Simulation summary

crystal & case & theory & remark & result \\
\hline
GaAs (F-43m) with Sn on 1.56% of the Ga sites (3.4×10²⁰ cm⁻³) & periodic array of neutral dopants, at the undoped r2SCAN lattice, no spin-orbit coupling & TASK on r²SCAN geometries & not checked against measurements & doping-induced shift of the lowest level of the split conduction band edge -0.067 eV; fraction of conduction-band-edge spectral weight in the lowest of the split levels 88 %; energy shift on doping of the second-lowest component of the split conduction band minimum 0.156 eV; unfolding weight of the second CBM sublevel in order of increasing energy 11 % \\
gas-phase dissociative electron attachment e⁻ + Hdmap → dmap⁻ + H & parent molecule: 1-dimethylamino-2-propanol, dmap: 1-dimethylamino-2-propoxyl radical & CCSD(T)//ωB97X-D3(BJ) & not checked against measurements & thermochemical reaction threshold ΔE(0 K) 2.61 eV \\